## tetragonal YbRu2Si2 (100) (space group I4/mmm, #139), film thickness 4.1 Å
DFT-PBEsol results
work function φ: 4.29 eV

## Ti3In2, (10-11)-oriented slab, thickness ≈ 8 Å, indexed as {411} in the underlying cubic cell, Tl substituted for the outermost In
DFT-r2SCAN results
remark: doubtful
work function φ: 4.21 eV